Computed values

S on N's site in C6H5Cu2N5 [P21/c] (site 4e at 0.29 0.06 0.78) was studied in HSE06 hybrid DFT (remark: further charges may be stable), where its (+1/0) charge transition level above the VBM equals 1.26 eV and its donor ionization energy (+1/0) equals 1.74 eV. Within HSE06 hybrid DFT, a Ta substitutional on Al (Ta_Al) in AlN is found to have a (+2/+1) charge transition level above the VBM of 3.31 eV, a (+2/+1) charge transition level below the CBM of 2.29 eV, a (+1/0) charge transition level above the VBM of 4.02 eV, a donor ionization energy (+1/0) of 1.58 eV, an acceptor ionization energy (0/-1) of 5.38 eV and a (0/-1) charge transition level below the CBM of 0.22 eV.